DFT results

| formula | space group | case | method | remark | result |
|---|---|---|---|---|---|
| Al | #225 | random substitution of aluminum by ruthenium, 2.9 per 100 lattice sites | r2SCAN on PBEsol geometries | - | Fermi-level DOS per atom 0.36 states/(eV atom) |
| Ru-Al compound Ru2Al3 | #139 | substrate-free layer, 2.14 nm thick, parallel to the (001) plane, 15 atomic layers, both faces Al-terminated and cut 1.26 Å above the next Ru layer | DFT (r2SCAN) | - | Fermi-level DOS per atom 0.206 states/(eV atom) |
| titanium silicide TiSi2 | #70 | substrate-free layer, 0.87 nm thick, parallel to the (111) plane, with a the shortest axis and c the longest, 14 atomic layers, both faces Si-terminated and cut 0.28 Å above the next Si layer, with 4.4 N atoms/nm² adsorbed in an ordered layer on the top face | PBEsol on rescaled r2SCAN geometries | - | Fermi-level DOS normalized per conductor atom 0.525 states/(eV atom) |
| nickel silicide NiSi | #62 | random substitution of nickel by ruthenium, 12.0 per 100 lattice sites, or 24% of the Ni sites | r2SCAN on PBEsol geometries | a cell changed shape, which a film might not allow | Fermi-level DOS per atom 0.28 states/(eV atom) |
| Ir | #225 | random substitution of iridium by arsenic, 12.0 per 100 lattice sites | LDA on PBEsol geometries | - | Fermi-level DOS per atom 0.94 states/(eV atom) |
| nickel silicide Ni2Si | #62 | freestanding [010]-oriented nanowire, 0.81 nm in diameter,, 18 atoms per repeat, as Ni12Si6 | PBEsol on rescaled r2SCAN geometries | partly reconstructed from the ideal cut | Fermi-level DOS per atom 0.535 states/(eV atom) |
| W | #229 | random substitution of tungsten by antimony, 12.0 per 100 lattice sites | r2SCAN on PBEsol geometries | - | Fermi-level DOS per atom 0.43 states/(eV atom) |
| amorphous Mo36Si24O40 | - | melt-quenched | DFT (PBEsol) | its elements have begun to separate, so it may depend on the cell's size; a learned potential made the glass | g(E_F) 0.34 states/(eV atom) |
| amorphous solid Mo36Si54O10 | - | melt-quenched | DFT (PBEsol) | its elements have begun to separate, so it may depend on the cell's size; a learned potential made the glass | g(E_F) 0.44 states/(eV atom) |
| amorphous solid Mo54Si36N10 | - | melt-quenched | DFT (PBEsol) | a learned potential made the glass | g(E_F) 0.59 states/(eV atom) |
| amorphous solid Mo36Si24C40 | - | melt-quenched | DFT (PBEsol) | some light atoms bonded to each other; a learned potential made the glass | g(E_F) 0.40 states/(eV atom) |
| tantalum phosphide TaP | #109 | substrate-free layer, 1.14 nm thick, parallel to the (001) plane, 8 atomic layers, unlike faces with the top one Ta-terminated, with 9 H atoms/nm² adsorbed in an ordered layer on the top face | PBEsol on rescaled r2SCAN geometries | - | Fermi-level DOS normalized per conductor atom 0.445 states/(eV atom) |
| Sc-Al compound ScAl | #221 | substrate-free layer, 0.84 nm thick, parallel to the (100) plane, 5 atomic layers, both faces Al-terminated | PBEsol on rescaled r2SCAN geometries | - | Fermi-level DOS per atom 0.495 states/(eV atom) |
| Cu-Al compound CuAl2 | #140 | random substitution of aluminum by hafnium, 2.9 per 100 lattice sites, or 4% of the Al sites | r2SCAN on PBEsol geometries | many defects may have changed form on relaxing | Fermi-level DOS per atom 0.32 states/(eV atom) |
| molybdenum nitride Mo2N | #141 | substrate-free layer, 0.21 nm thick, parallel to the (100) plane, 1 atomic layer | PBEsol on rescaled r2SCAN geometries | - | Fermi-level DOS per atom 0.992 states/(eV atom) |
| Al-Hf compound Al3Hf | #139 | freestanding [110]-oriented nanowire, 0.97 nm in diameter,, D022 structure, 24 atoms per repeat, as Al18Hf6 | DFT (r2SCAN) | - | Fermi-level DOS per atom 0.544 states/(eV atom) |
| molybdenum silicide Mo3Si | #223 | freestanding [110]-oriented nanowire, 0.87 nm in diameter,, 28 atoms per repeat, as Mo21Si7 | PBEsol + non-self-consistent spin-orbit coupling on rescaled r2SCAN geometries | - | Fermi-level DOS per atom 0.442 states/(eV atom) |
| Nb | #229 | substrate-free layer, 3.99 nm thick, parallel to the (110) plane, 17 atomic layers | PBEsol + non-self-consistent spin-orbit coupling on rescaled r2SCAN geometries | a lower magnetic state may have been missed | Fermi-level DOS per atom 1.42 states/(eV atom) |
| tantalum nitride TaN | #225 | substrate-free layer, 0.44 nm thick, parallel to the (100) plane, 2 atomic layers | PBEsol + non-self-consistent spin-orbit coupling on rescaled r2SCAN geometries | - | Fermi-level DOS per atom 0.555 states/(eV atom) |
| amorphous Ta45Al30N25 | - | melt-quenched | DFT (PBEsol) | a learned potential made the glass | g(E_F) 0.43 states/(eV atom) |
| tantalum silicide TaSi2 | #180 | substrate-free layer, 1.31 nm thick, parallel to the (0001) plane, 6 atomic layers | RPBE on rescaled r2SCAN geometries | - | Fermi-level DOS per atom 0.765 states/(eV atom) |
| Ru | #194 | random substitution of ruthenium by hafnium, 3.1 per 100 lattice sites | LDA on PBEsol geometries | - | Fermi-level DOS per atom 0.80 states/(eV atom) |
| Ni | #225 | freestanding [110]-oriented nanowire, 0.87 nm in diameter,, 14 atoms per repeat | DFT (PBEsol) | - | Fermi-level DOS per atom 2.03 states/(eV atom) |
| Cu | #225 | random substitution of copper by manganese, 2.9 per 100 lattice sites, begun with parallel moments | r2SCAN on PBEsol geometries | from only two cells; this functional tends to overestimate metals' moments | Fermi-level DOS per atom 0.30 states/(eV atom) |